DFT results

compound  case  functional  remark  result
amorphous SiO2 with 4.1 OH per nm²  C atom (in C7H20NSi, which has no bond to the surface; bonded to 3 H and Si; one of 3 alike) of reacted SiMe3(NEt2) (turned into C7H20NSi (with H from the slab, with no bond to the surface)), coverage 0.69 per nm²  r2SCAN on r2SCAN+rVV10 geometries  one small patch, and a learned potential made the glass; the surface is metastable, as it has a lower form; other products may be lower  Q_Bader of C (ground state) -0.70 e; q_Bader(C) with the core hole (hole charge included) -1.41 e; gain in QTAIM electron population of the adsorbate due to the core hole (exaggerates the charge transfer) 0.05; initial-state ΔBE(C 1s) range across like atoms (max − min) 0.36 eV
bare Ru(0001)  C atom (bonded to 3 H and C) of intact adsorbed EtCOOH, coverage 0.99 per nm²  r2SCAN on r2SCAN+rVV10 geometries  the hole is probably overscreened in this small cell  q_Bader(C) with the core hole (hole charge included) -1.10 e; gain in QTAIM electron population of the adsorbate due to the core hole (exaggerates the charge transfer) 0.39
Mo(110), with half a layer of O in threefold hollows (2×1)  C atom (in C4H10AlO; bonded to 3 H and C; one of 2 alike) of reacted AlMe2(OiPr) (split into C4H10AlO (on Mo and O) and CH3 (on Mo)), coverage 0.89 per nm²  r2SCAN on r2SCAN+rVV10 geometries  other products may be lower  Q_Bader of C (ground state) -0.04 e; initial-state ΔBE(C 1s) range across like atoms (max − min) 0.09 eV
(2×2)-O_fcc/Ir(111) at θ_O = 0.25  C atom (bonded to 3 H and C) of intact adsorbed acetic acid, adsorbed at an areal density of 0.98/nm²  r2SCAN on r2SCAN+rVV10 geometries  at best metastable, as a reacted form is lower; the hole is probably overscreened in this small cell  q_Bader(C) with the core hole (hole charge included) -1.11 e; gain in QTAIM electron population of the adsorbate due to the core hole (exaggerates the charge transfer) 0.39
bare Si(100) in the p(2×2) buckled-dimer reconstruction  C atom (bonded to 3 H and N; one of 8 alike) of intact adsorbed Ti(NMe2)4, adsorbed at an areal density of 0.85/nm²  r2SCAN on r2SCAN+rVV10 geometries  partly dissociated, with a bond stretched by over 18%  Q_Bader of C (ground state) 0.31 e; q_Bader(C) with the core hole (hole charge included) -0.80 e; gain in QTAIM electron population of the adsorbate due to the core hole (exaggerates the charge transfer) 0.18; initial-state ΔBE(C 1s) range across like atoms (max − min) 0.32 eV
hydroxylated monoclinic HfO2(-111), with 2.3 terminal OH and 2.3 bridging OH per nm²  C atom (bonded to H, 2 C and Hf; one of 8 alike) of intact adsorbed Hf(MeCp)2Me(OMe), coverage 0.76 per nm²  r2SCAN on r2SCAN+rVV10 geometries  -  Q_Bader of C (ground state) -0.17 e; q_Bader(C) with the core hole (hole charge included) -1.26 e; gain in QTAIM electron population of the adsorbate due to the core hole (exaggerates the charge transfer) 0.11; initial-state ΔBE(C 1s) range across like atoms (max − min) 0.37 eV
amorphous Al2O3 with 7.2 OH per nm²  C atom (bonded to H, 2 C and Hf; one of 10 alike) of intact adsorbed HfCp2Cl2, coverage 0.90 per nm²  r2SCAN on r2SCAN+rVV10 geometries  one small patch, and a learned potential made the glass; the surface is metastable, as it has a lower form  Q_Bader of C (ground state) -0.20 e; q_Bader(C) with the core hole (hole charge included) -1.27 e; gain in QTAIM electron population of the adsorbate due to the core hole (exaggerates the charge transfer) 0.09; initial-state ΔBE(C 1s) range across like atoms (max − min) 0.19 eV